| crystal | system | functional | result |
|---|---|---|---|
| TS1 for Sn–O cleavage by HCl in the SnO2 cluster model Sn(OH)F2-OSn(OH)3 in aqueous solution | 3 further explicit waters, etchant at 1 mol/L, its parts already together, a path on which the metal first binds the new group; at this point: Sn-Cl forms | B3LYP-D4/C-PCM | Sn-O distance (bond to the leaving group) 2.113 Å; magnitude of the imaginary frequency 77 cm-1; Sn-Cl distance (forming bond) 3.369 Å; angle between the forming bond and the bond to the leaving group 69 degrees |
| the first transition state in the aqueous cleavage of the Sn-O bond of Sn(OH)3-OSn(OH)3 (a cluster model of SnO2) by HF | 6 further explicit waters, etchant at 1 mol/L, a path on which the metal first binds the new group; at this point: Sn-F forms and 2 H transfers | B3LYP-D4/C-PCM | Sn-O distance (bond to the leaving group) 2.122 Å; magnitude of the imaginary frequency 48 cm-1; Sn-F distance (forming bond) 3.197 Å; angle between the forming bond and the bond to the leaving group 91 degrees |
| gas-phase conversion of Sn(CH3)4 to Sn(HCOO)(CH3)3 via protonolysis by HCOOH with release of CH4 | - | ωB97X-D3(BJ) | Sn-O distance (new bond in the first product) 2.06 Å; Sn-O Mayer bond order (new bond in the first product) 0.76; Hirshfeld charge on the Sn in the first product 0.60 e; H-C distance (new bond in the second product) 1.10 Å; H-C Mayer bond order (new bond in the second product) 1.00 |